DFT results

HfNbS4 in No. 164 by PBE+D3(BJ) => lattice constant a 3.470 Å, lattice constant c 11.48 Å
LiCdGa2 in No. 10 by PBEsol => density of states within about 0.4 eV of the Fermi level 0.328 states/eV per atom
HfTaC2 in No. 123 by PET-OMat-S (machine-learned potential) => formation energy -0.85 eV per atom
scheelite-type hafnium germanate by PBE => calculated band gap 3.98 eV
Ni3Au2 in No. 166, (10-11)-oriented surface, 7.0 Å thick by PBEsol => magnetic moment 0.36 μB per atom
La3AgGeS7 in No. 173 by HSE06@PBE => calculated widest gap near the Fermi level 3.385 eV, calculated gap between filled and empty levels 3.385 eV; vs measured: band gap 2.5 eV (hexagonal)
GeCSi10 in No. 1, neutral vacant silicon site (VSi) (site 3 of 10), relative to the pure elements, supercell of 36 atoms by AM05 (remark: doubtful: it includes the strain energy of another functional's geometry) => formation energy 2.79 eV
NiIrSi2 in No. 31 by PET-OMat-S (machine-learned potential) => formation energy -0.60 eV per atom
Ga3Al3Sb3BiAs2 in No. 8 by LDA (remark: doubtful: it includes the strain energy of another functional's geometry) => energy of mixing from GaAlSbBi and GaAlSbAs in the R3m structure -2.796 meV/atom
ordered SnS0.5Se0.5 in No. 166, bromine incorporated on the selenium sublattice (BrSe), sublattice concentration 1/7 by SevenNet-0 (machine-learned potential) => substitution energy -0.45 eV
MgCdSSe in P3m1, (11-20) surface, 4.2 Å film by r2SCAN => ionization energy 6.61 eV
HfNbO4 in No. 59, (0 1 0)-oriented surface, 7.2 Å thick by PBE => calculated band gap 0.15 eV
Ta2O5 in Cmmm by PBEsol (remark: doubtful: it includes the strain energy of another functional's geometry) => formation energy -2.90 eV per atom; vs measured: Ta2O5 (phase not stated): formation enthalpy -2100 kJ/mol (298 K)
MgCdF4 in Cmmm by PBE => calculated band gap 4.18 eV
Ag3Sb in Pmmn, (100) surface, 4.9 Å film by PBE => surface energy 0.49 J/m²
TiSnSe4 in No. 74, (1 1 0)-oriented surface, 5.3 Å thick by r2SCAN => ionization energy 5.88 eV
ordered Mg0.75Zn0.25O in No. 221, neutral vacant oxygen site (VO) (next to 4 Mg and 2 Zn), 32-atom supercell by r2SCAN => calculated widest gap near the Fermi level 2.581 eV, calculated gap between filled and empty levels 2.581 eV
In2TeSe in P63mc, Pb substituting for In (next to 1 In and 3 Te), 1 in 16 by LDA (remark: doubtful: it includes the strain energy of another functional's geometry) => substitution energy 0.99 eV
LaOH in P4/nmm by MACE-MPA-0 (machine-learned potential) => formation energy -2.37 eV per atom
diantimony trisulfide in No. 166, two-dimensional crystal, number of layers: 3 by PBE+D3 => electron affinity 5.32 eV
Fe6PtNi in No. 123, neutral platinum-on-nickel antisite (PtNi), relative to the pure elements, supercell of 32 atoms by SevenNet-l3i5 (machine-learned potential) (remark: doubtful: it relaxed to a cell whose proportions differ from the given one's by over 8%) => formation energy 0.31 eV
baddeleyite (zirconium(IV) oxide), (0 0 1)-oriented surface, 7.8 Å thick by PBEsol => electron affinity 3.29 eV; vs measured: ZrO2 (phase not stated): electron affinity 2.5 eV
InAl2AsSb2 in No. 8 by PBE+D4 => electron effective mass 0.06 electron masses
indium(II) telluride, iodine incorporated on the tellurium sublattice (ITe) in a sheet, 25% I substitution by PBE (remark: doubtful) => work function 4.13 eV
zinc silicon nitride in No. 166, (11-20)-oriented surface, 8.5 Å thick by LDA => ionization energy 5.50 eV
MoRu in No. 187, (11-20)-oriented surface, 4.2 Å thick by r2SCAN => work function 4.01 eV
Pb3Sn, (0001) film, about 11 Å thick, with Cu for the outermost Pb by PBEsol => density of states within about 0.2 eV of the Fermi level 0.524 states/eV per atom
ordered AlAs0.5Sb0.5 in No. 160, (11-20)-oriented surface, 12.6 Å thick by optB88-vdW => ionization energy 5.20 eV
Ga5P2As2Sb in No. 119 by PBEsol => transverse speed of sound in a polycrystal 2.937 km/s, elastic Debye temperature 342.9 K
CdZn3S4 in P3m1, (11-20) surface, 9.8 Å film by PBE+D3(BJ) => ionization energy 5.98 eV
Cs2RbF3 in Fmmm, Se substituting for F (next to 2 Cs and 4 Rb), under -1.2% of biaxial strain in the (110) plane ({100} on the underlying cubic axes), 1 in 15 by PBE => substitution energy 5.02 eV
Ga2AlP2Sb in No. 156, (11-20)-oriented surface, 6.1 Å thick by PBE => calculated smallest direct gap 0.306 eV